Simulation summary

crystal	system	theory	volume per cation site [Å³]	c/a ratio
ZnO, layered hexagonal, buckling suppressed by constraint, cation-site dopants Na (25%) and Al (25%)	zero pressure, one Zn₂₄Na₁₂Al₁₂O₄₈ SQS	r2SCAN+rVV10	22.48	1.229